## GaAl3O6 [R3], +2% uniaxial strain along [11-20]
PBEsol results
cell volume per atom: 8.9 Å3/atom

## trigonal ordered SnS1.25Se0.75 [P3m1]
PBE+D3(BJ) results
a-axis length: 3.728 angstrom
c-axis length: 23.46 angstrom
density ρ: 5.127 g/cc
avg. NN distance r_NN: 2.631 angstrom

## trigonal RbAgGeF6 [P3m1]
HSE06@PBE results
theoretical smallest direct gap: 5.092 eV

## trigonal Cd2HgZnS4 [P3m1], P3m1 atomic arrangement with 20% mixed pairs
PBEsol results
cell volume per atom: 23.5 Å3/atom

## NiAs-type manganese antimonide
AM05 results
average DOS within approximately ±0.2 eV of the Fermi level: 0.758 states/eV per atom
mean Fermi speed: 3.048 10⁵ m/s
spin polarization near the Fermi level: -27.15 %
highest spin moment of any atom: 2.874 Bohr magnetons
measured: ordered moment 3.3 μB (NiAs type, powder, for Mn, 293 K, magnetic form factor extrapolated to zero scattering vector, neutron diffraction)

## trigonal PtNiCo3 [P3m1]
PBEsol results
cell volume per atom: 12.5 Å3/atom

## monoclinic Sn3S4Se2 [Cm], (001) biaxial strain, ε = -0.75%
PET-OMAD-S+D3(BJ) (machine-learned potential) results
cell volume per atom: 21.8 Å3/atom

## Hf5C5O2 [C2/m], on the lattice of Hf5N5O2
r2SCAN results
theoretical bandgap energy: 0.00 eV